DFT results

the aqueous conversion of [Hg(C2H3N3)(OH)(H2O)2]⁺ (seesaw, singlet, ligand bound by 1 ring N, protonated at ring N) to [Hg(C2H3N3)(OH)(H2O)3]⁺ (trigonal bipyramidal, singlet, ligand bound by 1 ring N, protonated at ring N) (balanced by liquid water; ligand, in any protonation state: 1,2,4-triazole) was studied in ωB97M-V/SMD//B3LYP-D4 with 12 explicit outer waters and a learned potential's vibrations (remark: not checked against measurements; unsure by about 10 kJ/mol), where its standard Gibbs energy change at 25 °C equals 13.0 kJ/mol.
the aqueous conversion of [Ge(C2H3O2)(OH)3(H2O)] (trigonal bipyramidal, singlet, ligand bound by 1 carboxyl O) to [Ge(C2H3O2)(OH)3] (tetrahedral, singlet, ligand bound by 1 carboxyl O) (balanced by liquid water; ligand, in any protonation state: acetate) was studied in LC-ωPBE-D3(BJ)/SMD//B3LYP-D4 with no outer waters (remark: not checked against measurements), where its standard Gibbs energy change at 25 °C equals -21.3 kJ/mol.
Within ωB97M-V/SMD//B3LYP-D4 with no outer waters, the aqueous conversion of [Ni(NH3)4(H2O)2]²⁺ (octahedral, triplet) to [Ni(NH3)4(H2O)]²⁺ (square pyramidal, triplet) (any H2O consumed or released counted as liquid water) (remark: not checked against measurements) is found to have a standard Gibbs energy change at 25 °C of 16.4 kJ/mol.
the aqueous conversion of [Cu(NO2)(H2O)5]⁺ (octahedral, doublet, ligand bound by 1 N) to [Cu(NO2)(H2O)4]⁺ (square pyramidal, doublet, ligand bound by 1 N) (balanced by liquid water; ligand, in any protonation state: nitrite) was studied in LC-ωPBE-D3(BJ)/SMD//B3LYP-D4 with no outer waters (remark: not checked against measurements), where its standard Gibbs energy change at 25 °C equals -5.9 kJ/mol.
Within ωB97M-V/SMD//B3LYP-D4 with no outer waters, the aqueous conversion of [In(C7H3NO4)(H2O)4]⁺ (pentagonal bipyramidal, singlet, ligand bound by 2 carboxyl O and 1 ring N) to [In(C7H3NO4)(H2O)3]⁺ (octahedral, singlet, ligand bound by 2 carboxyl O and 1 ring N) (balanced by liquid water; ligand, in any protonation state: dipicolinate) (remark: not checked against measurements) is found to have a standard Gibbs energy change at 25 °C of 12.3 kJ/mol.
Within ωB97M-V/SMD//B3LYP-D4 with no outer waters, the aqueous conversion of [Bi(C6H5N3)(OH)(H2O)6]²⁺ (distorted dodecahedral, singlet, ligand bound by 1 ring N, protonated at ring N) to [Bi(C6H4N3)(H2O)7]²⁺ (dodecahedral, singlet, ligand bound by 1 ring N) (balanced by liquid water; ligand, in any protonation state: benzotriazole) (remark: not checked against measurements) is found to have a standard Gibbs energy change at 25 °C of 7.1 kJ/mol.
Within ωB97M-V/SMD//B3LYP-D4 with no outer waters, the aqueous conversion of [ZrCl(OH)(H2O)6]²⁺ (dodecahedral, singlet) to [ZrCl(OH)(H2O)4]²⁺ (octahedral, singlet) (balanced by liquid water) (remark: not checked against measurements) is found to have a standard Gibbs energy change at 25 °C of 8.4 kJ/mol.
the aqueous conversion of [Ga(C7H5O2)(H2O)5]²⁺ (octahedral, singlet, ligand bound by 1 carboxyl O) to [Ga(C7H5O2)(H2O)4]²⁺ (octahedral, singlet, ligand bound by 2 carboxyl O) (balanced by liquid water; ligand, in any protonation state: benzoate) was studied in PBE0-D3(BJ)/SMD//B3LYP-D4 with no outer waters (remark: not checked against measurements), where its standard Gibbs energy change at 25 °C equals 18.4 kJ/mol.
the aqueous conversion of [Cu(CN)2(H2O)2]⁻ (seesaw, singlet, ligand bound by 2 C) to [Cu(CN)2(H2O)]⁻ (T-shaped, singlet, ligand bound by 2 C) (balanced by liquid water; ligand, in any protonation state: cyanide) was studied in ωB97M-V/SMD//B3LYP-D4 with 12 explicit outer waters and a learned potential's vibrations (remark: not checked against measurements; unsure by about 10 kJ/mol), where its standard Gibbs energy change at 25 °C equals 5.0 kJ/mol.
Within PBE0-D3(BJ)/SMD//B3LYP-D4 with no outer waters, the aqueous conversion of [Ni(C7H5O2)(H2O)5]⁺ (octahedral, triplet, ligand bound by 1 carboxyl O) to [Ni(C7H5O2)(H2O)4]⁺ (octahedral, triplet, ligand bound by 2 carboxyl O) (balanced by liquid water; ligand, in any protonation state: benzoate) (remark: not checked against measurements) is found to have a standard Gibbs energy change at 25 °C of 8.4 kJ/mol.
the aqueous conversion of [TiO(C6H4O2)(OH)2]²⁻ (distorted square pyramidal, singlet, ligand bound by 2 phenolic O) to [Ti(C6H4O2)(OH)4]²⁻ (octahedral, singlet, ligand bound by 2 phenolic O) (balanced by liquid water; ligand, in any protonation state: catecholate) was studied in LC-ωPBE-D3(BJ)/SMD//B3LYP-D4 with no outer waters (remark: not checked against measurements), where its standard Gibbs energy change at 25 °C equals 21.6 kJ/mol.
the aqueous conversion of [RuO2F(OH)2]⁻ (trigonal bipyramidal, singlet) to [RuO2F(OH)2]⁻ (trigonal bipyramidal, triplet) was studied in LC-ωPBE-D3(BJ)/SMD//B3LYP-D4 with no outer waters (remark: not checked against measurements; a closed shell was kept, though an open one is lower), where its standard Gibbs energy change at 25 °C equals -12.8 kJ/mol.